| Formula | System | Functional | Remark | Result |
|---|---|---|---|---|
| O vacancy near the interface of SiO₂ on the polar faces of Al₀.₂₅Ga₀.₇₅N | 5.9 Å into the amorphous SiO2 from interface 1, the metal face, (0001), of Al0.25Ga0.75N against SiO2, total charge 0, reaction: among the atoms of Si-Si + H2, a step that breaks H-H and forms Si-H and Si-H | HSE06 + transition-state theory with a kT/h prefactor | one path at one site in one model; a more direct path may be much lower; may include a change elsewhere in the stack; the reactants have a lower arrangement; not checked against measurements | log10 of the ZPE-corrected forward rate constant in s⁻¹ at 125 °C -6.5; log10 of the ZPE-corrected forward rate constant in s⁻¹ at 400 °C 1.7 |
| Ge_2Si≡Ge• near SiO₂ on relaxed Si₀.₂₅Ge₀.₇₅(001) | 0.5 Å into the Si0.25Ge0.75 from interface 2, total charge 0, reaction: Ge• + HCl → Ge-Cl + H | HISS + transition-state theory with a kT/h prefactor | one path at one site in one model; a route with other bond changes is lower; not checked against measurements | log10 of the ZPE-corrected forward rate constant in s⁻¹ at 125 °C -1.6; log10 of the ZPE-corrected forward rate constant in s⁻¹ at 400 °C 4.6; log10 k_−1 (k_−1 in s⁻¹, reverse step, ZPE-corrected) at 125 °C 10.8; log10 k_−1 (k_−1 in s⁻¹, reverse step, ZPE-corrected) at 400 °C 11.9 |
| threefold-coordinated Ge atom bonded to three Si atoms near the interface of strain-relaxed Si₀.₇₅Ge₀.₂₅(001) with SiO₂ | 0.5 Å into the Si0.75Ge0.25 from interface 2, total charge 0, reaction: Ge• + H2O → Ge-OH + H | RPBE + transition-state theory with a kT/h prefactor | one path at one site in one model; the released atom ends up bonded, not free; an end point may not be fully relaxed; not checked against measurements | log10 of the ZPE-corrected forward rate constant in s⁻¹ at 125 °C -8.0; log10 of the ZPE-corrected forward rate constant in s⁻¹ at 400 °C 0.8 |
| a regular Si-N bond near the interface of Si4O5N2 on Si(001) | 0.9 Å into the Si from interface 1, total charge 0, reaction: Si-N + H2 → Si-H + H-N | HISS + transition-state theory with a kT/h prefactor | one path at one site in one model; not checked against measurements | log10 of the ZPE-corrected forward rate constant in s⁻¹ at 125 °C -7.0; log10 of the ZPE-corrected forward rate constant in s⁻¹ at 400 °C 1.4; log10 k_−1 (k_−1 in s⁻¹, reverse step, ZPE-corrected) at 125 °C -17.5; log10 k_−1 (k_−1 in s⁻¹, reverse step, ZPE-corrected) at 400 °C -4.8 |
| O vacancy in the interfacial region between an amorphous Al₂O₃ film and the SnO(001) substrate | 7.6 Å into the SnO from interface 1, total charge +1, reaction: H in the O vacancy → the vacancy + H on a nearby anion | r2SCAN+rVV10 + transition-state theory with a kT/h prefactor | one path at one site in one model; not checked against measurements | log10 of the ZPE-corrected forward rate constant in s⁻¹ at 125 °C -8.4; log10 of the ZPE-corrected forward rate constant in s⁻¹ at 400 °C 0.5; log10 k_−1 (k_−1 in s⁻¹, reverse step, ZPE-corrected) at 125 °C 7.8; log10 k_−1 (k_−1 in s⁻¹, reverse step, ZPE-corrected) at 400 °C 10.1 |
| V_O near an interface of the Al-doped HfO₂/SiO₂/Si(001) stack | 0.8 Å into the amorphous SiO2 from interface 2, the first interface of SiO2 with HfO2, total charge +1, reaction: among the atoms of Si-H-Si, a step that breaks Si-H, O-Si and Hf-O and forms Si-Si, O-Hf, O-Hf, O-H, O-Hf and O-Al | HSE06 + transition-state theory with a kT/h prefactor | one path at one site in one model; a more direct path may be much lower; an end point may not be fully relaxed; may include a change elsewhere in the stack; the start differs between HSE06 and r2SCAN; not checked against measurements | log10 of the ZPE-corrected forward rate constant in s⁻¹ at 125 °C -22.2; log10 of the ZPE-corrected forward rate constant in s⁻¹ at 400 °C -7.7 |
| Si DB backed by three O atoms near the Si₀.₅Ge₀.₅(001)/SiO₂ interface, Si₀.₅Ge₀.₅ strained to Si | 3.6 Å into the amorphous SiO2 from interface 2, total charge 0, reaction: Si-H + HF → Si-F + H2 | RPBE + transition-state theory with a kT/h prefactor | one path at one site in one model; the reactants have a lower arrangement; not checked against measurements | log10 of the ZPE-corrected forward rate constant in s⁻¹ at 125 °C 1.3; log10 of the ZPE-corrected forward rate constant in s⁻¹ at 400 °C 6.3 |
| a Ge dangling bond (backed by three Ge) near the interface of SiO2 on Ge(001) | 1.1 Å into the Ge from interface 2, total charge +1, reaction: Ge-H → bare Ge + H in a nearby bond | HISS + transition-state theory with a kT/h prefactor | one path at one site in one model; a carrier stays in the bands, so the reacting atoms have another charge; not checked against measurements | log10 of the ZPE-corrected forward rate constant in s⁻¹ at 125 °C -14.9; log10 of the ZPE-corrected forward rate constant in s⁻¹ at 400 °C -3.3 |
| an O vacancy near the interface of amorphous SiO2 on β-Ga2O3(-201) | 0.4 Å into the amorphous SiO2 from interface 1, total charge 0, reaction: the O vacancy + H2 → 2 H on its cations | r2SCAN + transition-state theory with a kT/h prefactor | one path at one site in one model; not checked against measurements | log10 of the ZPE-corrected forward rate constant in s⁻¹ at 125 °C 7.1; log10 of the ZPE-corrected forward rate constant in s⁻¹ at 400 °C 9.7; log10 k_−1 (k_−1 in s⁻¹, reverse step, ZPE-corrected) at 125 °C -24.0; log10 k_−1 (k_−1 in s⁻¹, reverse step, ZPE-corrected) at 400 °C -8.7 |
| regular Al–O bond near the Al₂O₃/As-terminated In₀.₅Ga₀.₅As(001) interface | 1.7 Å into the amorphous Al2O3 from interface 1, the upper As-terminated (001) face of In0.5Ga0.5As against Al2O3, total charge 0, reaction: Al-O + H2 → Al-H + H-O | r2SCAN+rVV10 + transition-state theory with a kT/h prefactor | one path at one site in one model; may include a change elsewhere in the stack; not checked against measurements | log10 of the ZPE-corrected forward rate constant in s⁻¹ at 125 °C 1.0; log10 of the ZPE-corrected forward rate constant in s⁻¹ at 400 °C 6.1; log10 k_−1 (k_−1 in s⁻¹, reverse step, ZPE-corrected) at 125 °C -4.6; log10 k_−1 (k_−1 in s⁻¹, reverse step, ZPE-corrected) at 400 °C 2.8 |
| regular Si-O bond near the interface of crystalline monoclinic HfO₂(001) on amorphous SiO₂ | 0.6 Å into the amorphous SiO2 from interface 1, total charge 0, reaction: Si-O + a free H atom → Si• + H-O | r2SCAN+rVV10 + transition-state theory with a kT/h prefactor | one path at one site in one model; the bonds that change differ from those named; not checked against measurements | log10 of the ZPE-corrected forward rate constant in s⁻¹ at 125 °C 6.2; log10 of the ZPE-corrected forward rate constant in s⁻¹ at 400 °C 9.2; log10 k_−1 (k_−1 in s⁻¹, reverse step, ZPE-corrected) at 125 °C 10.3; log10 k_−1 (k_−1 in s⁻¹, reverse step, ZPE-corrected) at 400 °C 11.6 |
| dangling bond of O3≡Si• type near the Si(001)/SiO₂ interface | 3.1 Å into the amorphous SiO2 from interface 1, total charge 0, reaction: Si-H → bare Si + H on a nearby anion | r2SCAN + transition-state theory with a kT/h prefactor | one path at one site in one model; the same calculation in HSE06 missed its lab check | log10 of the ZPE-corrected forward rate constant in s⁻¹ at 125 °C -31.2; log10 of the ZPE-corrected forward rate constant in s⁻¹ at 400 °C -12.9; log10 k_−1 (k_−1 in s⁻¹, reverse step, ZPE-corrected) at 125 °C 2.7; log10 k_−1 (k_−1 in s⁻¹, reverse step, ZPE-corrected) at 400 °C 7.1 |
| a regular Hf-O bond near the interface of orthorhombic Hf0.5Zr0.5O2(100) on amorphous Al2O3 | 0.0 Å into the amorphous Al2O3 from interface 1, total charge 0, reaction: among the atoms of Hf-O + H2O, a step that breaks Al-O, Al-O, Al-O and O-H and forms Zr-O, Hf-O, Al-O, Al-O, Al-O and O-H | RPBE + transition-state theory with a kT/h prefactor | one path at one site in one model; a more direct path may be much lower; not checked against measurements | log10 of the ZPE-corrected forward rate constant in s⁻¹ at 125 °C -3.8; log10 of the ZPE-corrected forward rate constant in s⁻¹ at 400 °C 3.3; log10 k_−1 (k_−1 in s⁻¹, reverse step, ZPE-corrected) at 125 °C 0.7; log10 k_−1 (k_−1 in s⁻¹, reverse step, ZPE-corrected) at 400 °C 5.9 |
| near-interface Ge dangling bond with three Ge back-bonds at GeO₂/Ge(111) | 1.0 Å into the Ge from interface 1, total charge 0, reaction: Ge• + H2 → Ge-H + H | r2SCAN+rVV10 + transition-state theory with a kT/h prefactor | one path at one site in one model; the released atom ends up bonded, not free; may include a change elsewhere in the stack; the reactants have a lower arrangement; not checked against measurements | log10 of the ZPE-corrected forward rate constant in s⁻¹ at 125 °C 2.2; log10 of the ZPE-corrected forward rate constant in s⁻¹ at 400 °C 6.8 |